Simulation summary

Calculations on SnCa4Sr2GeO2 [Cmmm] with DFT (r2SCAN) (remark: doubtful: it includes the strain energy of another functional's geometry) yield an energy of mixing from Sr6SnGeO2 and Ca6SnGeO2 in the P4/mmm structure of 24.15 meV/atom.
Calculations on SrCa5SnGeO2 [Amm2] with HSEsol (remark: doubtful: it includes the strain energy of another functional's geometry) yield an energy of mixing from Sr6SnGeO2 and Ca6SnGeO2 in the P4/mmm structure of 8.071 meV/atom.